Simulation summary

| Formula | Functional | Remark | Adatom adsorption energy, E_ads = E(slab+atom) − E(slab) − E(atom) [eV] |
|---|---|---|---|
| isolated Cl adatom on Mo(211) | RPBE | not checked against measurements | -4.245 |
| a single Ta adatom on Cu(100) under 3% of biaxial compression | r²SCAN+rVV10 | this method missed its lab check on metal adatoms; functionals disagree on its spin | -4.550 |
| S/1T-SnS₂ monolayer (single adatom) | HSE06+D3(BJ)//r²SCAN+rVV10 | not checked against measurements | -2.114 |
| isolated Na adatom on W(100) | RPBE | the same calculation in r2SCAN+rVV10 missed its lab check on metal adatoms | -1.850 |
| isolated Ir adatom on Ag(110) | PBEsol | the same calculation in r2SCAN+rVV10 missed its lab check on metal adatoms; the adatom is metastable, as it's lower once it enters or rearranges the surface; functionals disagree on its spin | -5.209 |
| single W adatom on Pb-substituted Al(111) (Pb in 1/4 of the top layer) | PBEsol | the same calculation in r2SCAN+rVV10 missed its lab check on metal adatoms; the adatom is metastable, as it's lower once it enters or rearranges the surface; the added element's arrangement is assumed | -5.652 |
| isolated Si adatom on Pt(111) | RPBE | not checked against measurements | -5.689 |
| a single W adatom on Ta(110) under 1.5% of biaxial tension | r²SCAN+rVV10 | this method missed its lab check on metal adatoms | -6.543 |